Calculated properties

Crystal & Symmetry & Case & Functional & Surface energy [J/m²] \\
\hline
Cu$_{2}$HgSiSe$_{3}$S & Cm, No. 8 & (11$\bar{1}$) surface & r²SCAN & 0.40 \\
La$_{2}$Cu$_{7}$Al$_{3}$ & P2/m, No. 10 & (100) surface & r²SCAN & 1.44 \\
Mg$_{2}$PN$_{3}$ & Cmc2$_{1}$, No. 36 & (010) surface & r²SCAN & 1.64 \\
InNbO3 & Fd-3m & (111) surface & r²SCAN & 0.78 \\
CsC2N5 & C2/c & (10-2) surface & r²SCAN & 0.10 \\
HfWTc$_{2}$ & Fm$\bar{3}$m, No. 225 & (211) surface & r²SCAN & 3.20 \\
TiV$_{2}$O$_{6}$ & Cm, No. 8 & (20$\bar{1}$) surface & r²SCAN+U+rVV10 & 1.00 \\
U$_{2}$Al & C2/m, No. 12 & (100) surface & r²SCAN & 1.64 \\